Calculated properties

crystal & space group & theory & result \\
\hline
ZrTaSnTe6 & #156 & HSE12s+SOC & density of states within about 0.2 eV of the Fermi level 0.369 states/eV per atom \\
LiLuOS & P4/nmm & DFT (r2SCAN) & mean electron mass 0.39 m_e \\